Simulation summary

## substitutional Au on the Ta site in amorphous Ta4N5, averaged over the different sites
RPBE on r²SCAN geometries results
remark: not checked against measurements; a learned potential made the glass
formation energy of the substitutional atom, bulk Au and Ta references: 2.68 eV

## adsorbate-free Cu(100) surface, ordered monolayer of the sulfonic acid C12H26O3S (R-SO3H → RSO3* + ½ H2, R = dodecyl), 4.51 molecules/nm², 2 per cell
BEEF-vdW on rev-vdW-DF2 geometries results
remark: not checked against measurements
ΔE_rxn per molecule (vs uncoated surface + gas, negative if favourable): -1.88 eV
surface work function prior to functionalisation: 4.73 eV

## Bi segregated at the Σ5 (210)[001] symmetric tilt grain boundary in fcc Al, solute replacing Al at 2.0 Å from the GB plane, coverage of 1 atom per 0.89 nm²
DFT-r2SCAN results
remark: this method missed its lab check
segregation energy relative to a substitutional site in bulk Al (negative = favorable segregation): -1.04 eV

## amorphous InGaZnO4 (a-InGaZnO4), O atom (bonded to 1 In and 2 Ga; 3.00 Å from the defect) at an O vacancy holding one H (charge +1; as H on metal; the missing O was bonded to 1 Ga and 3 Zn; nearest metals Zn at 1.8 Å, Zn at 1.9 Å, Zn at 2.6 Å, Ga at 3.0 Å and In at 3.4 Å)
DFT-r2SCAN results
remark: not checked against measurements; a learned potential made the glass; without the cell's charged background, about 0.2 eV higher per unit of positive charge; with the core hole its sign may differ
O 1s binding energy shift in the initial-state approximation, relative to the O mean in the pristine film: -0.26 eV
defect-induced initial-state shift in the O 1s binding energy of the same atom: 0.03 eV

## transformation of H2O2 plus InCl2(NH2)(H2O) into InCl2(ONH2)(H2O) plus H2O under aqueous conditions, purely implicit solvation in pure water, undissociated molecules at 1 M
DLPNO-CCSD(T)/CBS//B3LYP-D4 plus ωB97M-V/SMD solvation results
remark: checked against only a few measurements
reaction free energy at 25 °C: -70.6 kJ mol⁻¹

## methyl-terminated amorphous SiO2 with residual OH (2.8 Si-CH3 and 1.4 OH per nm²), a model of SiOCH, reaction O-[C3H9Si]* + Ru(EtCp)2 → O-Ru(EtCp)* + [C3H9Si]EtCp (Ru(EtCp)2 = bis(ethylcyclopentadienyl)ruthenium) at a full inhibitor layer of (diethylamino)trimethylsilane (bound by SiMe3(NEt2) + H* → SiC3H9* + C4H11N; 0.7 per nm²), 10 Pa gas pressure, 1.45 nm² cell
transition-state theory on optB88-vdW//r²SCAN+rVV10 results
remark: not checked against measurements; from a constrained structure, not a true saddle; one patch of a glass that a learned potential made; the final products' energy is unknown; the slab may have a lower form; with estimated vibrations
log10 of the net turnover frequency in s⁻¹ at 150 °C, neglecting competing reactions: -41.0
log10 of the net turnover frequency in s⁻¹ at 250 °C, neglecting competing reactions: -33.4
log10 of the net turnover frequency in s⁻¹ at 350 °C, neglecting competing reactions: -28.2

## the aqueous equilibrium [In(NO3)2(H2O)4]⁺ + NO3⁻ ⇌ [In(NO3)3(H2O)3] + H2O, ligand, in any protonation state: nitrate
ωB97M-V/SMD//B3LYP-D4 with no outer waters results
remark: this method missed its lab check; the method's mean absolute error on like measurements is 8.1 log units
log10 of the association constant at 25 °C: 2.2
standard Gibbs free energy of reaction at 25 °C: -12.7 kJ mol⁻¹

## Mn solute atom in the Σ7 (321)/[-111] symmetric tilt GB in face-centred cubic Rh, one solute per 0.81 nm² of boundary area
DFT-PBEsol results
remark: the same calculation in r2SCAN missed its lab check
ΔE_seg for the most stable segregation site, bulk Rh substitutional reference (negative = attractive): 0.00 eV

## H–Si(111) (one Si–H bond per top-layer atom), N atom (in N2, which has no bond to the surface; bonded to N; one of 2 alike) of reacted N2O (split into N2 (with no bond to the surface) and O (on Si)), at a coverage of 0.87/nm²
PBEsol ΔSCF on r²SCAN+rVV10 geometries results
remark: other products may be lower; less sure, as electrons probably drifted into a level that the hole pulls down; a charge-transfer final state, so the main line may lie higher
N 1s BE (vs. E_vac of the adsorbate-free surface, one-point calibration to experiment): 406.15 eV

## Al2Ca in Fd-3m, cubic
r²SCAN + defect scattering theory results
remark: not checked against measurements; this defect holds the excess only above a site fraction of about 3e-08 at 400 °C
Δρ_0 per at.% excess Ca, Ca_Al antisite-compensated, dilute limit: 17.4 μΩ cm

## In and Gd co-doped wurtzite AlN (16.7% and 16.7% of cation sites, respectively), fully relaxed, single Al32In8Gd8N48 SQS
r²SCAN+rVV10 results
volume per cation site: 24.58 Å3
c-to-a ratio: 1.588
average internal structural parameter u: 0.3840

## clean AlN (11-20), reaction Ga (adatom) + Al (top layer) → Ga (top layer) + Al (adatom) (incorporation of an adatom), lateral cell area of 1.07 nm²
r²SCAN+rVV10 results
remark: includes a rearrangement of the surface
Bader charge of the Ga atom (as an adatom): 0.06 e
Bader charge of the Ga atom (in the top layer): 1.15 e

## MoOI on the (321) surface of molybdenum
RPBE//rev-vdW-DF2 results
remark: the same calculation in rev-vdW-DF2 missed its lab check on binding energies
adsorption Gibbs free energy ΔG_ads(T, p) at T = 200 °C and p = 10 Pa, harmonic approximation: -4.48 eV
adsorption Gibbs free energy ΔG_ads(T, p) at T = 300 °C and p = 10 Pa, harmonic approximation: -4.19 eV
adsorption Gibbs free energy ΔG_ads(T, p) at T = 400 °C and p = 10 Pa, harmonic approximation: -3.90 eV

## surface-bound SiCl3 on (10-11)-oriented hexagonal MoSi2 with silicon termination
rev-vdW-DF2 results
minimum Si(ads)-Si(surf) bond distance: 2.39 Å
longest Cl-Si bond length in the adsorbate: 2.08 Å

## aqueous-phase Si-Si bond-breaking reaction of OH⁻ with Si(OSiH3)(SiH3)2-SiH3 (a model compound for silicon underneath its native oxide layer), 1 M etchant, 3 more waters treated explicitly, associative channel
B3LYP-D4/C-PCM results
remark: this method missed its lab check; rough, as its top isn't a saddle
ΔG at 25 °C from the lower to the upper of the two points defining the ωB97M-V barrier: 34.5 kJ mol⁻¹

## (0001) face of ruthenium with 25% of its hcp hollows filled by oxygen in a 2×2 superstructure, surface Ru atom (bonded to H, O and 9 Ru, and to O of the adsorbate; 1.0 Å below the adsorbate-free surface's top heavy atom) beside the adsorbed product of the step H2O → OH* + H* (H2O dissociates at a bond to H), at a coverage of 0.99/nm²
r²SCAN ΔSCF on r²SCAN+rVV10 geometries results
remark: the product may have lower forms
Ru 3d5/2 binding energy (referenced to the Fermi level, calibrated to one measured line): 280.25 eV
Ru 3d5/2 relative binding energy (substrate line set to zero): 0.25 eV
initial-state contribution to the substrate-referenced ruthenium 3d5/2 binding-energy shift: 0.32 eV
Ru 3d5/2 XPS shift due to final-state effects, measured from the substrate's own peak: -0.07 eV

## Si-N cleavage reaction in the SiN_x wet etch by aqueous HCl (model cluster SiF3-NHSiH3), with 3 extra water molecules treated explicitly, 1 mol L⁻¹ preassembled etchant, via an associative pathway
ωB97M-V/SMD//B3LYP-D4 results
remark: this method missed its lab check; ωB97M-V's Si-N barriers are far below those from measured etch rates
Gibbs free energy barrier at 25 °C (largest rise from the reactants or any preceding minimum, including off-path minima): 63.8 kJ mol⁻¹
log10(k_Eyring/s⁻¹) per bond at 25 °C with 1 mol/L pre-associated etchant: 1.6

## InAs (F-43m) with B on 6.25% of the In sites (1.1×10²¹ cm⁻³), periodic array of neutral dopants, at the undoped r2SCAN+rVV10 lattice
DFT-r2SCAN results
remark: not checked against measurements
⟨Δa/a⟩ expected on full cell relaxation: -1.315 %
dopant lattice expansion coefficient β = (Δa/a)/N: -11.83 Å3
computed lattice-strain contribution to the doping-induced band gap change: 0.217 eV

## NH2 on the (111) face of fluorinated bixbyite In2O3 with 3.4 bridging F/nm², not dissociated, surface concentration 0.56E14 cm-2
r²SCAN+rVV10 results
highest harmonic wavenumber of the adsorbate: 3531 cm⁻¹

## CH2N(ads) → CH2(ads) + N(ads) on Si-terminated TaSi2(10-12)
harmonic transition-state theory on optB88-vdW//rev-vdW-DF2 results
remark: the same calculation in rev-vdW-DF2 missed its lab check on barriers; the surface itself rearranges
base-10 logarithm of the forward reaction rate constant in s⁻¹ at 200 °C: 4.3
base-10 logarithm of the forward reaction rate constant in s⁻¹ at 300 °C: 5.8
base-10 logarithm of the forward reaction rate constant in s⁻¹ at 400 °C: 6.9
log10(k_rev/s⁻¹) at 300 °C, per site at unit coverages: 0.0

## gas-phase dissociative ionization e⁻ + Cu(NH2)(acac) → Cu(acac) + NH2⁺ + 2 e⁻, acac: acetylacetonato
PBE0-D3(BJ)//ωB97X-D3(BJ) results
remark: not checked against measurements; the double hybrid and the other functionals disagree
thermodynamic threshold (T = 0 K): 13.57 eV

## alpha-Al2O3, Ta-on-Al substitution (Ta_Al), defect charge +2, conc. 1E20 cm-3, w/o free-carrier scattering, directional avg.
r²SCAN + T-matrix and Boltzmann transport results
remark: this method missed its lab check on dopants that give free carriers; the defect's scattering is probably a little low; may not be converged in the phonon mesh
lattice thermal conductivity reduction at room temperature: 36 %
defect-induced thermal resistivity at room temperature: 14 m K/kW

## beta-Si3N4 in P63/m, hexagonal, Re-on-Si substitution (Re_Si), total spin moment of 1 μB in the -4 charge state and 2 μB in the -5 charge state, with a metastable structure in the -4 charge state
HISS results
remark: one charge is never the lowest (negative U); a lower electronic state was found; an unsure charge correction; such barriers missed their lab check, and real ones can be far lower
classical electron-capture energy barrier from the crossing of the configuration-coordinate curves, initial charge -4: 0.41 eV
ΔE_b for e⁻ capture (Marcus), initial charge state -4: 0.42 eV

## W(110) with adsorbed SiH3 and no other surface species or termination layer, not dissociated, surface concentration 0.88E14 cm-2
vdW-DF2 results
remark: partly dissociated, with a bond stretched by over 18%
shortest bond from adsorbate Si to surface W: 2.54 Å